First-principles data

| crystal | symmetry | functional | modulus of rigidity (G) [GPa] | elastic modulus [GPa] |
|---|---|---|---|---|
| BiInO<sub>4</sub> | P2/c | r²SCAN+rVV10 | 59 | 157 |
| CeGa<sub>4</sub> | Imma | r²SCAN | 43 | 106 |
| Ti3P-type Ta<sub>3</sub>Ge | - | r²SCAN | 83 | 220 |
| HoBiS<sub>3</sub> | Pnma | r²SCAN+rVV10 | 34 | 85 |
| ZrTa<sub>2</sub>N | P4/nmm | r²SCAN | 81 | 216 |
| Fe3Ni3Pt2 | Pmmm | r²SCAN | 94 | 245 |
| Y<sub>2</sub>Hf<sub>2</sub>O<sub>5</sub>Se<sub>2</sub> | I4/mmm | r²SCAN+rVV10 | 57 | 149 |
| SrAl<sub>2</sub>Te<sub>2</sub>Se<sub>2</sub> | Cccm | r²SCAN+rVV10 | 15 | 38 |